Computed values

Crystal; Case; Functional; Remark; Result
amorphous InGaZnO4 with 6.9 OH per nm²; band of the O-H stretch of hydrogen-bonded OH bonded to Ga and In (one mode per cell) at the reacting site before the step O-H* + O-SiH2(NHtBu)* → (O)2SiH2* + tBuNH2 (earlier: SiH2(NHtBu)2 binds at O-H and loses NHtBu as tBuNH2), 1.2 nm² cell; rev-vdW-DF2; "such values missed their lab check in r2SCAN+rVV10; one small patch, and a learned potential made the glass"; band position (harmonic approximation) 3005 1/cm
Al(CH3)2Cl on Al-terminated γ-TiAl(110) with 6.6 I nm⁻² preadsorbed; slab cell with a surface area of 1.37 nm²; optB88-vdW//rev-vdW-DF2; "the same calculation in rev-vdW-DF2 missed its lab check on clean surfaces; the surface itself rearranges; the layer rearranges into a higher form than its reference, and a lower one may exist; an adsorbed state may be short-lived; may include a further rebuilding of the surface; it binds differently on the clean surface"; shift in adsorption energy vs. the clean surface (positive if weaker) 0.30 eV
amorphous In-Ga-Zn oxide (In:Ga:Zn = 1:3:2); "O atom (bonded to 1 Ga and 3 Zn; 3.38 Å from the defect) at interstitial H (charge -1; as H on metal; nearest metals Zn at 1.6 Å, Ga at 1.9 Å, Ga at 2.7 Å, Zn at 2.7 Å and Zn at 3.6 Å)"; DFT-r2SCAN; "not checked against measurements; a learned potential made the glass; usually not the lowest form at this charge; without the cell's charged background, about 0.2 eV higher per unit of positive charge; with the core hole its sign may differ"; "O 1s XPS binding energy shift (initial-state approximation) referenced to the mean of all O sites in the defect-free film -0.02 eV; O 1s BE shift (initial state only, same atom, defective minus pristine) 0.15 eV"
alpha-quartz germania; substitutional nitrogen on the oxygen site adjacent to substitutional nitrogen on the oxygen site (N_O–N_O), charge +1, C1 symmetry, local vibrational mode: the 2nd highest of 5, in a phonon gap; PBEsol at r2SCAN's lattice; its lab check passed, but had no case like this; harmonic wavenumber ν̃ 780 1/cm
AlN (wurtzite), Mg content 8.33% and Zr content 8.33% of cation sites; (0001) film, +3% biaxial strain, one Al40Mg4Zr4N48 SQS; r2SCAN+rVV10; -; ECN(Al) 4.0
process CH3C(O)OOH + Si(OH)3(SiH2F) → CH3COOH + Si(OH)3(OSiH2F) in the aqueous phase; 1 M in pure H2O, no dissociation, no explicit solvent waters; r2SCAN-D4/SMD//B3LYP-D4; checked against only a few measurements; Gibbs free energy of reaction at 25 °C -567.3 kJ mol⁻¹
zinc blende Si0.5Ge0.5; substitutional gold on the silicon site (Au_Si), alloy with ordered site occupancy, spin-only moment 0 μ_B at charge state -1, 1 μ_B at charge state -2; DFT-HSE06; "the spin is unsure; the same atoms are lower as another defect; such energies were too low in their lab check"; "vertical photoionization energy for electron emission from charge state -2 0.22 eV; photon energy of vertical emission on hole capture at charge -2, if radiative 0.87 eV; vertical optical ionization energy, hole to the valence band, initial charge state -1 1.07 eV"
SiHF3* on Si-terminated ZrSi2(021) (c < a < b); -; RPBE//rev-vdW-DF2; the same calculation in rev-vdW-DF2 missed its lab check; "binding energy to the surface (negative if bound) 0.07 eV; formation energy relative to HF(g), SiH4(g) and H2(g) -3.45 eV"
AlN(10-10) with 1 ML OH atop surface Al and 1 ML H atop surface N (one per site); "band of the antisymmetric Si-C stretch of CH3 bonded to Si (mixed with the rock of CH3 bonded to Si; 2 modes per cell) at the reacting site after the step O-H* + SiMe3(NMe2) → O-SiMe3* + HNMe2, 0.9 nm² per periodic cell"; DFT-PBEsol; the product may have lower forms; mean bond distance of the stretching bonds 1.873 Å
SiO2 on the polar planes of SiC (4H polytype, model 4); "regular C-C bond with added 2 F (charge +1; spin moment 1 μB; 0.1 Å into the 4H-SiC from the interface at the Si face (0001) of 4H-SiC; nearest its centre are F at 1.3 Å, C at 1.4 Å and C at 1.7 Å) in a stack"; PBEsol on HSE06 geometries; "atoms' shifts narrowly missed their lab check; one small model of the interface; the passivant doesn't stay bonded at the defect; a bond of the stack has broken; the named bond stays whole, and another breaks"; "initial-state contribution to the defect-induced Si 2p binding-energy shift of an atom 4.1 Å from the defect's center 0.29 eV; initial-state contribution to the defect-induced O 1s binding-energy shift of an atom 4.9 Å from the defect's center 0.09 eV"
SnO2(110) (rutile, fluorinated, F coverage 9.3 nm⁻²); reaction Sn* + 4 F* + 2 CH3OH(g) → Sn vacancy + SnF2(OCH3)2(g) + 2 HF(g) at a top Sn atom (originally bonded to 5 O and 1 F), 1.29 nm² slab cell; rev-vdW-DF2//r2SCAN+rVV10; "r2SCAN+rVV10 missed its lab check on which materials etch; its electronic state is in doubt; sensitive to the slab's thickness"; ΔE_rxn per atom removed (overall reaction) 5.10 eV
Cl diffusion along the coincidence interface of Cu(111) with bcc Ta(110); heterointerface cell of 14:10 surface cells at 10.2°, Ta lattice strained to fit by 3.1% and -2.7%; DFT-PBEsol; "the same calculation in r2SCAN missed its lab check; an idealized interface"; E_seg relative to the most stable bulk Cu site (negative = bound) -1.28 eV